Crystal  Space group  Case  Theory  Remark  Total spin population on the Hf atoms [electrons]  Total spin population on the Lu atoms [electrons]  Total spin population on the O atoms [electrons]
monoclinic HfO2  P21/c, monoclinic  lutetium dopant on a hafnium site, charge +1, spin 1, about C1 symmetry  HSE  a lower, rearranged state exists  -0.07  0.00  2.07